At the r²SCAN+rVV10 level, Y4GeTe2S (P2/m, monoclinic) (remark: metallic, and in good metals electrons carry most of the heat) shows a bulk-to-shear modulus ratio of 1.56, a longitudinal sound velocity v_L of 4.89 km/s, a shear sound velocity of 2.87 km/s, a mean acoustic wave velocity of 3.18 km/s, a θ_D of 320 K and a κ_L,min of 0.67 W/m·K.

According to r²SCAN, Ba3Zn8 (Immm) has a formation energy of -0.20 eV/atom.